r²SCAN run on Mg2TeO5 [C2/c] finished: bulk modulus K = 140 GPa
r²SCAN run on WAl4 [Cmmm] finished: mass density = 5.46 g/cc, decomposition energy (negative if stable) = 435 meV per atom, cohesive energy per atom = 4.22 eV per atom, density of states at the Fermi level = 0.67 per eV per atom [measured: WAl4 (Cm): density 6.04 g/cm³ (X-ray)]
HSE06 with spin-orbit coupling run on Sb2TeS2 [R-3m] finished: calculated bandgap energy = 1.1 eV
GGA-PBEsol run on Ti2CuSb3 (titanium copper antimonide) [P-4m2] finished: formation energy per atom = -0.4 eV per atom